zinc-blende beryllium monosulfide, (001) in-plane biaxial strain of -1.5% by rSCAN => calculated lowest direct bandgap 6.110 eV
La<sub>2</sub>SeSHF in P-6m2, no. 187, superlattice period 2 + 2 by GGA-PBEsol => elastic stiffness c33 119.0 GPa, elastic stiffness c44 52.12 GPa, Poisson's ratio (Voigt–Reuss–Hill average) 0.257, polycrystalline longitudinal sound velocity 5.079 km/s, v<sub>t</sub> (polycrystal) 2.903 km/s, Θ<sub>D</sub> (elastic) 360.3 K